| Crystal | System | Theory | Remark | Arrhenius E_des for intact molecular desorption at 250 °C [eV] | log10(k_des/s⁻¹) for molecular desorption at 150 °C | log10(k_des/s⁻¹) for molecular desorption at 250 °C |
|---|---|---|---|---|---|---|
| a-Al₂O₃ slab with 7.2 surface OH per nm² | W(CO)6 adsorbed, simulation cell cross-section 1.11 nm² | transition-state theory on rev-vdW-DF2//r2SCAN+rVV10 | not checked against measurements; includes a surface proton's move; one patch of a glass that a learned potential made; the slab has a lower form | 0.49 | 11.4 | 12.5 |